Ca4CoHf5Ti5SbO28 [P1] / r2SCAN+rVV10 / theoretical density 6.33 g/cm^3 / E_hull (compound itself excluded from the hull) 16 meV/atom / atomization energy per atom 6.85 eV atom⁻¹
Sn2GeSi [I-42d], (114) surface / r2SCAN meta-GGA (remark: may be polar) / specific surface energy 0.97 J/m^2